| crystal | space group | case | functional | result |
|---|---|---|---|---|
| AsF$_3$ | P2$_1$2$_1$2$_1$ | - | r2SCAN+rVV10 | enthalpy of formation -2.3 eV per atom |
| Sn$_2$SeCl$_2$ | P-3m1 | - | r2SCAN+rVV10 | magnetic moment per atom 0.0 μB/atom |
| YRuGa$_3$ | Pm-3m | - | r²SCAN | volume per atom 17 Å³ per atom |
| BaHfF$_6$ | R-3 | - | r²SCAN | static dielectric constant ε$_0$ 11 |
| RhAgH$_2$ | R-3m | - | r²SCAN | electrical resistivity due to phonon scattering at 300 K in the direction of highest conductivity, calculated with r²SCAN 7.62 μΩ cm; r2SCAN electrical resistivity anisotropy ratio (max/min) 1.03; Ziman resistivity ρ$_e$-ph at T = 77 K (r²SCAN) 0.97 μΩ cm; phonon-limited (1/ρ)(dρ/dT) at T = 300 K 0.52 % per K; r2SCAN Drude scattering time τ at 300 K 19.7 fs; plasma energy ħω_p (r2SCAN) 5.69 eV |
| KRhO$_2$ | R-3m | temperature: 300, grain: 20 | Boltzmann equation in PET-MAD, on a structure that the potential relaxed and DFT didn't | mean lattice thermal conductivity κ$_L$ at 300 K (BTE, machine learning potential) 35.91 W/(m·K); lattice thermal conductivity along the most conductive direction at 300 K from the Boltzmann transport equation with a machine-learned potential 47.07 W/(m·K); lattice thermal conductivity along the least conductive direction at 300 K (BTE, machine-learned potential) 13.59 W/(m·K); κ$_L$,max/κ$_L$,min at 300 K (MLIP, BTE) 3.46; average lattice thermal conductivity without isotope scattering at 300 K from the Boltzmann transport equation with a machine-learned interatomic potential 37.32 W/(m·K); mean relative phonon linewidth at 300 K (BTE, machine-learning potential) 0.5 % |
| RbSbO$_2$ | P2$_1$/m | - | the Bethe-Salpeter equation (on r2SCAN's bands) | BSE-calculated electron–hole binding energy of the lowest-lying spin-singlet exciton 0.656 eV; E(first bright exciton) − E(S$_1$) 0.000 meV; total oscillator strength per unit volume of the lowest-energy bright exciton 4.42 per nm³; oscillator strength of the first bright exciton along its strongest polarization direction 13.3 per nm³; exciton singlet–triplet splitting 545.2 meV |
| Si2O3 | R-3c | - | HSE06 | computed direct gap E$_g$^dir 5.69 eV; theoretical density 2.22 g/cm3; decomposition energy ΔE$_d$ (compound minus competing phases) 125 meV/atom |
| K$_2$ZnSn | Cmcm | - | r2SCAN+rVV10 | enthalpy of formation -0.2 eV per atom |
| Sc$_2$Cr$_3$O$_{12}$ | Ia-3d | - | r2SCAN, quasi-harmonic to first order | average Grüneisen parameter at 300 K (r2SCAN) 0.35; r2SCAN thermal pressure coefficient at 300 K 0.70 MPa/K |
| α-LiGaO$_2$ | - | - | r²SCAN | enthalpy of formation -2.2 eV per atom |
| NaCl-type ScO | - | - | r2SCAN, harmonic | lowest Γ-point optical phonon frequency (r2SCAN, negative if imaginary) 481 cm^-1; r2SCAN frequency of the highest-lying Γ phonon before the LO-TO correction 481 cm^-1; min. cell-doubling phonon freq. (r2SCAN, imaginary as negative) 123 cm^-1; frequency of the leading phonon instability in r²SCAN (negative, 0 if no mode is unstable) 0 cm^-1; upper limit of the r2SCAN phonon spectrum 481 cm^-1; avg. phonon freq. (DFT, r2SCAN) 309 cm^-1 |